{"formula": "Ir3Si", "sg": "I4/mcm, tetragonal", "case": "rhodium replacing iridium (Rh(Ir)) (13-fold site), 4.17% Rh-doped", "xc": "DFT-PBEsol", "electronic density of states near the Fermi level (within about 0.4 eV) [states/eV per atom]": 0.595}
{"formula": "K2N2O5", "sg": "P1, triclinic", "case": "neutral missing oxygen atom (v(O)) (site 5 of 5), periodic cell with 54 atoms", "xc": "hybrid DFT (HSE06)", "calculated HOMO-LUMO energy gap ΔEHL [eV]": 2.321, "total magnetization of the cell [Bohr magnetons]": 2, "highest spin moment of any atom [Bohr magnetons]": 0.909}